Computed values

r²SCAN+rVV10 run on monoclinic AgSeCl5 (#15) finished: electron effective mass along a direction 25° from the reciprocal axis c* = 2.3 m_e, electron effective mass along [10−1] = 3.8 m_e, electron effective mass along b = 18 m_e
DFT (r2SCAN) run on KTlUO4 (I4mm) finished: conduction-band effective mass parallel to the ab plane = 39 m_e
r²SCAN+rVV10 run on monoclinic Rb2NdSmS4 (#10) finished: electron effective mass along a direction 4° from the reciprocal axis c* = 0.72 m_e, me* perpendicular to that axis = 0.52 m_e
r²SCAN+U run on triclinic MnCrTi3(PO4)6 (#1) finished: electron effective mass at 12° from the c axis = 7.1 m_e, effective electron mass at 7° to the [1−10] direction = 18 m_e, effective electron mass at 10° to the [111] direction = 43 m_e
DFT (r2SCAN) run on monoclinic Cs3YAc2O6 (#12) finished: electron effective mass along b = 0.47 m_e, effective mass of electrons at an angle of 7° to the normal of the (100) plane = 0.51 m_e, electron effective mass at 7° from the c axis = 0.72 m_e
DFT (r2SCAN) run on monoclinic Li2Ba2CeO5 (#12) finished: electron effective mass along b = 9.3 m_e, conduction-band effective mass along a = 31 m_e
r²SCAN+rVV10 run on triclinic C14H28N2O8 (#2) finished: effective mass of electrons at an angle of 6° to the normal of the (100) plane = 2.2 m_e, electron effective mass at 4° from the c axis = 3.0 m_e, conduction-band effective mass along the ac-plane normal = 21 m_e
r²SCAN+rVV10 run on monoclinic (BBrCl2)(BCl3) (#6) finished: electron effective mass along [101] = 1.9 m_e, electron effective mass along [10−1] = 2.1 m_e, electron effective mass along b = 6.4 m_e
r²SCAN+rVV10 run on monoclinic C7H6N2O5 (#9) finished: electron effective mass me* along the c direction = 5.0 m_e, electron effective mass along b = 29 m_e
DFT (r2SCAN) run on Cs2NiH4 (I4/mmm) finished: conduction-band effective mass parallel to the ab plane = 0.52 m_e, electron effective mass me* along the c direction = 0.74 m_e
r²SCAN+rVV10 run on monoclinic Li2PuSn3Se6 (#12) finished: electron effective mass along b = 2.7 m_e, effective mass of electrons at an angle of 8° to the normal of the (100) plane = 5.1 m_e, electron effective mass at 8° from the c axis = 10 m_e
r²SCAN+rVV10 run on monoclinic Zn2BeCl6 (#15) finished: effective electron mass at 18° to the [101] direction = 0.50 m_e, me* perpendicular to that axis = 0.53 m_e
r²SCAN+rVV10 run on trigonal KErSnCl6 (#149) finished: conduction-band effective mass parallel to the ab plane = 2.4 m_e, electron effective mass me* along the c direction = 3.5 m_e
DFT (r2SCAN) run on triclinic Li3Zr4F19 (#2) finished: conduction-band effective mass along a = 18 m_e
DFT (r2SCAN) run on orthorhombic Mg3SeS2 (#71) finished: electron effective mass along b = 0.33 m_e, conduction-band effective mass along a = 0.35 m_e, electron effective mass me* along the c direction = 0.35 m_e
r²SCAN+U run on tetragonal Li6CrBr8 (#139) finished: conduction-band effective mass parallel to the ab plane = 1.9 m_e, electron effective mass me* along the c direction = 12 m_e
r²SCAN+rVV10 run on rhombohedral Na3Y3PaSe8 (#166) finished: conduction-band effective mass parallel to the ab plane = 0.87 m_e, electron effective mass me* along the c direction = 0.96 m_e
DFT (r2SCAN) run on Ag3Mg2SbO6 (P3112) finished: conduction-band effective mass parallel to the ab plane = 0.63 m_e, electron effective mass me* along the c direction = 0.29 m_e
DFT (r2SCAN) run on swedenborgite (NaBe4SbO7) finished: conduction-band effective mass parallel to the ab plane = 0.48 m_e, electron effective mass me* along the c direction = 1.2 m_e
r²SCAN+rVV10 run on monoclinic K2Y2ZrS6 (#12) finished: electron effective mass along b = 0.51 m_e, effective mass of electrons at an angle of 2° to the normal of the (100) plane = 0.82 m_e, electron effective mass at 2° from the c axis = 1.6 m_e
DFT (r2SCAN) run on Ca2PtO4 (Pbam) finished: electron effective mass me* along the c direction = 0.74 m_e, conduction-band effective mass along a = 1.3 m_e, electron effective mass along b = 3.2 m_e
DFT (r2SCAN) run on rhombohedral Rb2GeTe3O12 (#166) finished: conduction-band effective mass parallel to the ab plane = 0.31 m_e, electron effective mass me* along the c direction = 0.28 m_e
DFT (r2SCAN) run on monoclinic SrRh(PO4)2 (#12) finished: electron effective mass along b = 2.7 m_e
DFT (r2SCAN) run on monoclinic Bi2ScGaO6 (#14) finished: electron effective mass at 8° from the c axis = 0.48 m_e, effective mass of electrons at an angle of 8° to the normal of the (100) plane = 0.93 m_e, electron effective mass along b = 1.2 m_e